thermally driven ALD of TiSi2 on the silicon-terminated (021) plane of its C49 polymorph (cell edges b > c > a), dosing TiI4 and then SiH3N(CH3)2, doses: 10 Pa for 2 s then 100 Pa for 10 s, with 5 s purges by a mean-field microkinetic model on RPBE//rev-vdW-DF2 (worse than guessing on published processes) (remark: this model missed its lab check; some by-products' volatility is assumed; saturation is unsure, as dense layers rebuild the surface; no growth of TiSi2; that may be false, as this functional puts deposition too far uphill) → net Si deposition per ALD cycle at 100 °C 0.00 atoms/nm², net Ti deposition per ALD cycle at 100 °C 0.00 atoms/nm², net Si deposition per ALD cycle at 200 °C 0.00 atoms/nm², net Ti deposition per ALD cycle at 200 °C -0.013 atoms/nm², net Si deposition per ALD cycle at 300 °C -0.059 atoms/nm², net Ti deposition per ALD cycle at 300 °C -0.029 atoms/nm²